First-principles data

Formula	Symmetry	Case	Functional	Result
YAg2In	Fm-3m	-	TM	density of states N(E) averaged over approximately EF ± 0.2 eV 0.334 states/eV per atom; mean carrier speed at the Fermi energy 7.197 10⁵ m/s
Sr2TiAlO6	Fm-3m	-	OFR2	density of states N(E) averaged over approximately EF ± 0.2 eV 0.438 states/eV per atom
BS	Fm-3m	-	mBEEF	density of states N(E) averaged over approximately EF ± 0.2 eV 0.262 states/eV per atom; mean carrier speed at the Fermi energy 13.53 10⁵ m/s
MoNi	Pmma	lattice parameters set to MoPt values	v2-sregTM	density of states N(E) averaged over approximately EF ± 0.2 eV 1.058 states/eV per atom; mean carrier speed at the Fermi energy 2.780 10⁵ m/s
L12 TiAl3	Pm-3m	under uniaxial strain of +0.5% in the [110] direction	GW (G₀W₀@PBE)	density of states N(E) averaged over approximately EF ± 0.2 eV 0.622 states/eV per atom; mean carrier speed at the Fermi energy 5.239 10⁵ m/s
Ti2Ta2Ru	I4/mmm	-	SCAN	density of states N(E) averaged over approximately EF ± 0.2 eV 1.157 states/eV per atom
Au3InSnBi	R3	+5.4% [11-20]/[1-100] shear strain	optB88-vdW	density of states N(E) averaged over approximately EF ± 0.2 eV 0.405 states/eV per atom
Ba2CuS3	Immm	-	MS-B86bl	density of states N(E) averaged over approximately EF ± 0.2 eV 0.115 states/eV per atom